DFT results

[DFT (r2SCAN)] W (space group Im-3m): DOS within ~0.4 eV of EF = 0.419 states/eV per atom
[DFT (r2SCAN)] AgTaS3 (space group Cmcm), Nb substituting for Ta, 1 in 6: ΔE_sub = 0.0 eV
[rSCAN] ScInTa2O8 (space group Cm, #8) (remark: doubtful: it includes the strain energy of another functional's geometry): ΔHf = -2.9 eV/atom
[MACE-MPA-0 (machine-learned potential)] Si3C2Ge (space group Imm2, #44), (100) slab, 6.5 Å thick film: surface energy per unit area = 1.3 J m-2